| Compound | Symmetry | Case | Functional | Remark | Result |
|---|---|---|---|---|---|
| rutile GeO2 | P42/mnm | As on Ge's site next to F on O's site, charge +1, spin 1/2, about Cs symmetry, nucleus: As with 5 O at 1.78 to 1.94 Å, part of the defect and with the most spin | r2SCAN on HSE06 geometries | this charge is never the stable one | eQV_zz/h at the ⁷⁵As nucleus -58.5 MHz; ∫(ρ↑ − ρ↓) dV over the atom's Voronoi cell 0.329 electrons |
| decomposition of adsorbed SiClF2 to adsorbed SiClF and adsorbed F on silicon-terminated HfSi(210) (indexed with b < c < a) | - | - | harmonic transition-state theory on optB88-vdW//rev-vdW-DF2 | the same calculation in rev-vdW-DF2 missed its lab check on barriers | lg(k_fwd/s⁻¹) at 200 °C 9.9; lg(k_fwd/s⁻¹) at 300 °C 10.4; lg(k_fwd/s⁻¹) at 400 °C 10.8; log10(k_rev/s⁻¹) at 300 °C, per site at unit coverages 10.0 |
| tetragonal PbTiO3 | P4mm | Pd on Ti's site | r2SCAN with HSE06 band edges | less sure for a partly filled d or f shell; the host's gap is unsure | charge-state transition level (0/1-) referenced to the VBM 1.07 eV; charge-state transition level (0/1-) under the CBM 1.99 eV; charge-state transition level (1-/2-) referenced to the VBM 1.35 eV; charge-state transition level (1-/2-) under the CBM 1.70 eV; charge-state transition level (2-/4-) referenced to the VBM 2.12 eV; charge-state transition level (2-/4-) under the CBM 0.94 eV |
| low quartz (SiO2) | - | fluorine–sulfur defect pair (F_O–S_O), net magnetization 1 μB (q = 0), 0 μB (q = -1), metastable geometry for q = -1 | HSE06 hybrid DFT | one charge is never the lowest (negative U); such energies were too low in their lab check | vertical optical emission energy, conduction band to defect, charge 0 before capture 0.42 eV; Franck-Condon photoionization energy for electron release from charge -1 4.77 eV; E_em^vert (h⁺ capture, initial q = -1) 3.05 eV; optical ionization energy (vertical) for hole detrapping from charge 0 7.40 eV |
| luzonite Ga3AlAs4 | - | molybdenum-for-aluminum substitution, chemically ordered alloy | HSE06 hybrid DFT | less sure for a partly filled d or f shell | charge-state transition level (1+/0) referenced to the VBM 0.89 eV; charge-state transition level (1+/0) under the CBM 0.78 eV; charge-state transition level (0/1-) referenced to the VBM 1.35 eV; charge-state transition level (0/1-) under the CBM 0.32 eV |
| amorphous oxide with a metal composition of In:Ga:Zn = 3:2:1 | - | In atom (neighbours O at 2.10, 2.15, 2.15, 2.17, 2.36 and 2.36 Å; nearest metal Ga at 3.00 Å), quenched structure 8, no defects | r2SCAN ΔSCF | not checked against measurements; a learned potential made the glass | In 3d BE shift vs. mean In BE of the defect-free film 0.12 eV |
| Cu diffusion in the Σ9 symmetric tilt grain boundary of fcc Ir with (221) boundary plane and [1-10] tilt axis | - | - | DFT (PBEsol) | the same calculation in r2SCAN missed its lab check | segregation energy, E_seg, with respect to the most stable bulk site in Ir (negative for attraction) -0.22 eV |
| non-polar orthorhombic (Pbcn) Hf0.5Zr0.5O2 with Sc on 12.5% of the cation sites and Mo on 6.25% of the cation sites | - | stress-free, one quasi-random Hf13Zr13Sc4Mo2O64 cell | HSE06 on r2SCAN+rVV10 geometries | not checked against measurements | highest occupied level relative to that of the polar Pca2_1 phase, aligned at the anions -0.31 eV; conduction-band offset relative to the polar Pca21 phase (anion-aligned) 0.18 eV |
| gas-phase ligand exchange Ta((CH3)3CN)(N(CH3)2)3 + BCl3 → Ta((CH3)3CN)(N(CH3)2)2Cl + BCl2N(CH3)2 | - | - | ωB97M-V//ωB97X-D3(BJ) | - | Eckart κ(T) for the highest transition state at T = 100 °C 1; Eckart κ(T) for the highest transition state at T = 200 °C 1; Eckart κ(T) for the highest transition state at T = 300 °C 1; Eckart κ(T) for the highest transition state at T = 400 °C 1 |
| amorphous InGaO_x (In/Ga = 1/2) | - | In atom (bonded to 6 O; 3.07 Å from the defect) at an O vacancy holding two H (charge +2; as one H on metal and a hydroxyl; the missing O was bonded to 3 Ga; nearest metals Ga at 1.8 Å, Ga at 2.3 Å, Ga at 2.7 Å, Ga at 3.0 Å and Ga at 3.0 Å) | HSE06 on r2SCAN geometries | such values missed their lab check, which had only other elements; a learned potential made the glass | ¹¹⁵In quadrupolar coupling constant C_Q 335 MHz |
| monoclinic Ga2O3 | - | beryllium–fluorine defect pair (Be_Ga–F_O), charge +1, spin 1/2, on the Ga site with 4 O at a mean 1.84 Å and the O site with 3 Ga at a mean 1.91 Å, about C1 symmetry, nucleus: O with 1 Be at 1.74 Å and 2 Ga at 1.93 to 2.13 Å, with the most spin | HSE06 hybrid DFT | - | smallest-magnitude principal value of the ¹⁷O hyperfine tensor 49.1 MHz; principal component of A(¹⁷O) with the second-largest magnitude 50.9 MHz; ¹⁷O HFC principal value A_ii (greatest in magnitude) -301 MHz; A_iso^core(¹⁷O) 100 MHz |
| (100) slab in vacuum with 8 cation layers cleaved from bulk rock-salt GaN (space group Fm-3m) | - | cell: 2×2, cell area: 36 Å², H2O uptake: 2 per face per cell | r2SCAN+rVV10 | not checked against measurements; it may have no barrier to the lower form; only metastable | formation energy from bulk wurtzite (P63mc) and free H2O molecules at 0 K 704.5 meV per cation; relative energy (vs. this slab's lowest-energy structure found) 400 meV per cation |
| CoPtO2 | R-3m, #166 | - | HSE06 hybrid DFT | not checked against measurements | areal ballistic conductance for transport normal to the (0001) plane 0.0143 ×10¹⁵ S/m²; areal ballistic conductance for transport normal to the (10-10) plane 0.398 ×10¹⁵ S/m²; areal ballistic conductance for transport normal to the (11-20) plane 0.436 ×10¹⁵ S/m²; areal ballistic conductance for transport normal to the (10-11) plane 0.394 ×10¹⁵ S/m²; mean ballistic G/A, averaged over all planes 0.330 ×10¹⁵ S/m² |
| cleavage of the Al–N bond by HF in water for the AlCl2(H2O)-NH2 cluster model of AlN | - | 3 additional explicit water molecules, 1 M etchant, pathway in which the metal first binds the incoming group | r2SCAN-D4/SMD//B3LYP-D4 | this method missed its lab check; the metal has fewer neighbors than in many solids, so may react far more easily than its film; the metal may hold too few waters; ωB97M-V's barriers on metals are below measured ones | maximum Gibbs energy rise from the reactants or any minimum to a later transition state at 25 °C 57.6 kJ mol⁻¹; log10 of the pseudo-first-order Eyring rate constant per bond in s⁻¹ at 25 °C and 1 mol/L etchant 2.7 |
| TaHF4 + H2 → TaH2F3 + HF (gas-phase protonolysis) | - | - | transition-state theory with Eckart tunneling on PW6B95-D3(BJ)//ωB97X-D3(BJ) | the same calculation in ωB97M-V missed its lab check on rates | log₁₀[k_∞(100 °C)/(cm³ molec⁻¹ s⁻¹)] -34.8; log₁₀[k_∞(200 °C)/(cm³ molec⁻¹ s⁻¹)] -30.0; log₁₀[k_∞(300 °C)/(cm³ molec⁻¹ s⁻¹)] -26.8; log₁₀[k_∞(400 °C)/(cm³ molec⁻¹ s⁻¹)] -24.6 |
| AlSb | F-43m, #216 | substitutional Zn on the Al site at the Al-core 30° Shockley partial, Burgers vector 1/6⟨112⟩, line along ⟨110⟩, glide plane (111), core structure: glide set, with its core atoms paired along the line, one defect per 17.5 Å of line | r2SCAN meta-GGA | not checked against measurements; includes the potential of a charged line, which depends on the cell | Fermi level above the bulk VBM at which the defect at the core changes between charge states +1 and -1 0.62 eV |